Computed values

compound & case & method & remark & H$_{rel}$ (298 K, separated reactants as zero) [kJ/mol] \\
\hline
reactant complex for gas-phase oxidative addition of CH$_{3}$CH$_{2}$I to Ru(CH$_{2}$CHCH$_{2}$)$_{2}$ to give Ru(CH$_{2}$CHCH$_{2}$)$_{2}$(C$_{2}$H$_{5}$)I & S = 0 & PW6B95-D3(BJ)//ωB97X-D3(BJ) & not checked against measurements & -76.3 \\
the reactant complex of the gas-phase ligand exchange HfH(CH3O)3 + BH3 → HfH2(CH3O)2 + BH2OCH3 & singlet & PW6B95-D3(BJ)//ωB97X-D3(BJ) & not checked against measurements & -212.5 \\